{"compound": "Hf2NbSnS8", "space_group": "No. 10", "system": "arsenic at the sulfur position (next to 1 Hf and 2 Sn), site fraction 1/16", "method": "r2SCAN+D3(BJ)", "unit-cell parameter a [Å]": 5.903, "cell parameter along the b axis [Å]": 3.576, "cell length c [Å]": 12.65, "average distance from the dopant site to its 3 nearest neighbors [Å]": 2.669, "change in average atomic volume [%]": 1.976}
{"compound": "Pd3AuSn", "space_group": "No. 15", "method": "r2SCAN", "enthalpy of formation [eV/atom]": -0.4}